Computed values

GGA-PBE run on RuCo2 (P-3m1) (remark: not the ground state) finished: density of states within about 0.2 eV of the Fermi energy = 1.405 states/eV per atom, average electron speed at the Fermi level = 3.328 10⁵ m/s, spin polarization ratio near the Fermi energy = -23.39 %, maximum site-projected spin moment = 1.429 Bohr magnetons
GFN1-xTB (tight binding) run on B4N3As (Imm2), fixed B4N3P cell finished: density of states within about 0.2 eV of the Fermi energy = 0.131 states/eV per atom
vdW-DF run on Sr2CuO4 (I4/mmm), -3% uniaxial strain along [001] (remark: doubtful) finished: density of states within about 0.2 eV of the Fermi energy = 0.565 states/eV per atom
LDA run on ZrSnS4 (P-4m2), under 4 GPa pressure (remark: doubtful) finished: density of states within about 0.2 eV of the Fermi energy = 0.120 states/eV per atom
revTPSS run on ZrTaTi2Si4 (Pmmm) finished: density of states within about 0.2 eV of the Fermi energy = 0.549 states/eV per atom
BLYP run on TiOCl, 2D sheet finished: density of states within about 0.2 eV of the Fermi energy = 0.644 states/eV per atom
rSCAN run on Rh (Fm-3m) finished: density of states within about 0.2 eV of the Fermi energy = 1.258 states/eV per atom, average electron speed at the Fermi level = 6.336 10⁵ m/s, shear modulus (VRH average) = 163.0 GPa, E_VRH = 410.1 GPa, elastic modulus C11 = 445.7 GPa, elastic modulus C12 = 201.1 GPa [experiment: shear modulus 153 GPa, Young's modulus 378 GPa (fcc, 293 K, dynamic), C11 413 GPa (fcc, 300 K), C12 194 GPa (fcc, 300 K)]
GGA-PBE run on CdAs (F-43m) finished: density of states within about 0.2 eV of the Fermi energy = 0.854 states/eV per atom, average electron speed at the Fermi level = 5.411 10⁵ m/s, total-energy difference E − E_Pbca = 262.8 meV per atom